formula, space group, method, result
orthorhombic NiRu3W4, "Fmmm, #69", SevenNet-l3i5 (machine-learned potential), V/N 14.6 A^3/atom
monoclinic HgCdMg2Se4, "Cm, #8", PET-OMat-S (machine-learned potential), incompressibility 44 GPa